Computed values

Compound	System	Theory	q_IAO(V) [e]	Total IAO charge on the oxalate ligand [e]	Average H2O ligand charge (IAO) [e]	oxo oxygen partial charge from intrinsic atomic orbital analysis [e]	max q_IAO(H) [e]	Electron spin population at the vanadium centre
water-solvated [VO(C₂O₄)(H₂O)₃] complex	distorted octahedral, doublet, ligand bound by 2 carboxyl O; ligand, in any protonation state: oxalate	ωB97M-V/SMD//B3LYP-D4 with no outer waters	1.42	-1.37	0.16	-0.53	0.446	1.13